second transition state of Mo-O bond breaking during aqueous etching of MoO3 with H3PO4 (modeled by the MoO2(OH)-OMoO2OH cluster), 3 further explicit waters, etchant at 1 mol/L, a path on which the metal first binds the new group; at this point: Mo-O breaks / ωB97M-V/SMD//B3LYP-D4 / WBI(Mo–O_leaving): 0.05 / charge of the central Mo in Knizia's intrinsic atomic orbital scheme: 1.96 e / IAO charge q(O) of the leaving atom: -0.75 e
reaction SiBr3I* → SiBr2I* + Br* on Si-terminated ZrSi2(021) (axes c < a < b) / rev-vdW-DF2 (remark: this method missed its lab check; the path may rise further; only an estimate, as no saddle converged) / E_a from the adsorbed reactant: 0.04 eV / E_TS relative to the gas-phase reactant: -0.74 eV
reaction Mo((CH3)3CN)2(N(CH3)2)* → Mo((CH3)3CN)(N(CH3)2)* + (CH3)3CN* on Mo(110) / harmonic transition-state theory on r2SCAN+rVV10//rev-vdW-DF2 (remark: the same calculation in rev-vdW-DF2 missed its lab check on barriers; the saddle has no imaginary mode on a rigid slab) / log10 k_fwd (s⁻¹) at 200 °C: 8.1 / log10 k_fwd (s⁻¹) at 300 °C: 8.9 / log10 k_fwd (s⁻¹) at 400 °C: 9.5 / log₁₀(k_−1/s⁻¹), reverse step, per site with θ = 1 for each reacting adsorbate, T = 300 °C: -1.7
glassy Ga2O3, O atom (bonded to 3 Ga at 1.83 to 1.93 Å) (the lower in coupling of 2 such), defect-free, melt-quenched sample 2 / r²SCAN (remark: such values missed their lab check; a learned potential made the glass) / nuclear quadrupole coupling constant C_Q of ¹⁷O: 5.94 MHz / quadrupole asymmetry parameter η: 0.44